## monoclinic thallium silver calcium fluoride (TlAg₂CaF₈) (P2/m)
r²SCAN results
field gradient Vzz (Tl): -15.1 ×10²¹ V/m²
field gradient's asymmetry (Tl): 0.99
field gradient Vzz (Ag): 10.1 ×10²¹ V/m²
field gradient's asymmetry (Ag): 0.66
field gradient Vzz (Ca): -1.14 ×10²¹ V/m²
field gradient's asymmetry (Ca): 0.55

## monoclinic KCa(CO₃)₂ (C2/c)
r²SCAN results
magnetic moment: 0.10 μB/atom

## Cu(IO3)2·2H2O (P21/c)
r2SCAN+rVV10 results
bulk over shear modulus: 1.53
longitudinal sound speed: 3.86 km/s
transverse sound speed: 2.28 km/s
mean sound speed: 2.53 km/s
Debye temperature: 336 K
minimum lattice thermal conductivity: 0.93 W/(m K)

## cubic Ag-Zn-In compound AgZn₄In (F4̄3m)
r²SCAN results
elastic constant (C11): 98.7 GPa
elastic constant (C12): 67.5 GPa
elastic constant (C44): 14.2 GPa

## triclinic C₈H₂₀N₆O₄S₂ (P1̄)
r2SCAN+rVV10 results
bulk over shear modulus: 1.86
longitudinal sound speed: 4.49 km/s
transverse sound speed: 2.51 km/s
mean sound speed: 2.80 km/s
Debye temperature: 403 K
minimum lattice thermal conductivity: 1.2 W/(m K)

## orthorhombic PbLuCuSe₂S (Cmcm)
r²SCAN results
formation energy: -1.19 eV/atom

## orthorhombic Hf-Zr-Rh compound HfZr₂Rh₅ (Pbam)
r²SCAN results
quadrupole coupling size (Zr): 4.93 MHz
highest NQR line (Zr): 1.37 MHz

## rhombohedral Ca-Ag-Zn-In compound Ca₄Ag₂ZnIn (R3̄m)
r²SCAN results
interband ε2 (3 eV): 7.9
interband ε2 (5 eV): 3.9

## rhombohedral Mg₃AsN (R3̄c)
HSE06 results
calculated least direct gap: 2.28 eV
calculated band gap with spin-orbit coupling: 2.23 eV

## tetragonal Mn-Al compound MnAl₃ (I4/mmm)
r²SCAN results
plasma frequency: 4.00 eV
rms Fermi velocity: 4.77 ×10⁵ m/s
resistivity times mean free path: 15.6 ×10⁻¹⁶ Ω m²
lowest plasma frequency: 3.36 eV
highest plasma frequency: 4.28 eV
resistivity times mean free path along best axis: 13.9 ×10⁻¹⁶ Ω m²

## tetragonal yttrium tungsten silicide (YW₂Si₂) (I4/mmm)
r²SCAN results
unscreened plasma energy of free electrons: 4.43 eV
least unscreened plasma energy over polarisations: 4.31 eV
lowest plasmon: 19.19 eV
sunlight absorbed by an opaque piece: 45 %
daylight through a 10 nm film: 21 %
width of hyperbolic range: 0.00 eV

## tetragonal Cs₄U(SCN)₈ (P4/n)
HSE06 results
calculated band gap: 2.94 eV

## trigonal CsGe₂VBr₈ (P3̄)
r2SCAN+U+rVV10 shifted to the HSE06 gap results
refractive index at 589 nm (across c): 2.46
refractive index at 589 nm (along c): 2.18

## tetragonal La-Y-Al compound LaY₂Al (P4/mmm)
r²SCAN results
interband ε2 (0.5 eV): 37
interband ε2 (0.75 eV): 33
interband ε2 (1 eV): 33
interband ε2 (1.25 eV): 32
interband ε2 (1.5 eV): 30
interband ε2 (2 eV): 20

## UAl3 (Pm-3m)
r²SCAN results
elastic constant (C11): 166 GPa
elastic constant (C12): 49.4 GPa
elastic constant (C44): 76.7 GPa

## orthorhombic titanium rhodium phosphide (TiRhP) (Pnma)
r²SCAN results
formation energy: -1.25 eV/atom